Within HISS, the (100) surface of Ca2MgS3 (Immm) (11.6 Å film) is found to have an electron affinity of 2.34 eV.
The (001) surface of Na3BrI2 (Immm) (13.3 Å film) was studied in DFT (r2SCAN), where its electron affinity equals 2.16 eV.
a TlKI<sub>2</sub>(11-20) slab (R-3m) (12.3-Å-thick slab) was studied in hybrid DFT (HSE06), where its electron affinity equals 2.13 eV.
Within HSE12, a 2D slab of ZnSnS<sub>2</sub> (remark: doubtful) is found to have an electron affinity of 3.73 eV.
Within vdW-DF3-opt1, a ZnCu<sub>2</sub>GeS<sub>2</sub>Se<sub>2</sub>(110) slab (Pmn2<sub>1</sub>) (10.0-Å-thick slab) is found to have an electron affinity of 4.19 eV.
Within hybrid DFT (HSE06), the point defect Br<sub>Cl</sub> in a sheet of ScOCl (scandium oxychloride) (sublattice concentration 1/8) is found to have an electron affinity of 3.30 eV.
A sheet of WO2Cl2 (Cc) (1 layer) was studied in HSE12s, where its electron affinity equals 5.84 eV.
Within r²SCAN+rVV10, a ZnBeTe<sub>2</sub>(11-20) slab (P3m1) (4.1-Å-thick slab) is found to have an electron affinity of 2.82 eV.